DFT results

PET-MAD-S 1.6 (machine-learned potential) run on InGa4P2Sb3 (space group R3m), at 2 GPa finished: min. optical phonon freq. at Γ (imag. as negative) = 34.47 cm⁻¹
PBEsol run on Ta2GaB (space group R3m) finished: min. optical phonon freq. at Γ (imag. as negative) = 109.5 cm⁻¹